Calculated properties

1. Hf4GaSnN2 [P-6m2]: r²SCAN electrons per atom (filled shells, Sn 5s) 1.3, band centre from the Fermi level (filled shells, Sn 5s) -8.27 eV, electrons per atom (filled shells, Sn 5p) 2.7, band centre from the Fermi level (filled shells, Sn 5p) -4.00 eV, electrons per atom (filled shells, N 2p) 4.0, band centre from the Fermi level (filled shells, N 2p) -6.03 eV
2. ordered Ba0.8Sr0.2In [P4/mmm]: r²SCAN nearest neighbours (Sr–In) 3.52 Å, nearest neighbours (Ba–In) 3.69 Å
3. α-Li2ZnGeS4: r²SCAN electrons per atom (filled shells, Zn 3d) 10, band centre from the valence band top (filled shells, Zn 3d) -5.69 eV, electrons per atom (filled shells, Ge 4s) 1.2, band centre from the valence band top (filled shells, Ge 4s) -9.71 eV, electrons per atom (filled shells, Ge 4p) 2.2, electrons per atom (filled shells, S 3p) 4.9
4. Cu2InBS4 [I-4]: r²SCAN distance to the next valence band 0.00 eV
5. Cu3Al [Immm]: r²SCAN electrons per atom (filled shells, Cu 3d) 9.7, band centre from the Fermi level (filled shells, Cu 3d) -3.49 eV, electrons per atom (filled shells, Al 3p) 2.8, band centre from the Fermi level (filled shells, Al 3p) -4.08 eV
6. BaRh2Sn2 [I4/mmm]: r²SCAN energy of formation -0.66 eV per atom
7. KSrY(BO3)2 [P21/m]: r2SCAN shifted to the HSE06 gap refractive index at 589 nm (at 31° from a) 1.67, refractive index at 589 nm (along b) 1.73, refractive index at 589 nm (at 46° from c) 1.73
8. BaCoWO6 [C2]: r2SCAN+U volume 14.3 Å³ per atom
9. Na4Pa3NpN8 [R-3m]: r2SCAN shifted to the HSE06 gap refractive index at long wavelengths 2.43, electronic permittivity 5.92, refractive index at 589 nm 2.58, birefringence at long wavelengths 0.467, birefringence at 589 nm 0.533, onset of direct absorption at 1 per μm 2.39 eV
10. CaIrSn [P-62m]: r²SCAN resistivity times mean free path along worst axis 28.1 ×10⁻¹⁶ Ω m²
11. Zr2Pd2In [P4/mbm]: r²SCAN quadrupole coupling size (Pd) 146 MHz, highest NQR line (Pd) 42.5 MHz, field gradient Vzz (In) 9.65 ×10²¹ V/m², field gradient's asymmetry (In) 0.00, quadrupole coupling size (In) 180 MHz, highest NQR line (In) 30.0 MHz
12. C15 TiFe2: r²SCAN magnetisation 0.99 T, spin polarisation at Fermi level 6 %